RPBE at r2SCAN's lattice gives the Na–F complex ($\mathrm{Na_{Ca}}$–$\mathrm{F_{i}}$) in alpha-calcium fluoride (Cs geometry, charge q = 0) (remark: the structure may be metastable in r2SCAN; the structure changed as it relaxed) a bond length F-F (the shortest at the defect, 72-site cell, one k-point) of 1.728 Å and a mean distance from Na to 3 F neighbours (for the defect's Na, 72-site cell, one k-point) of 2.205 Å.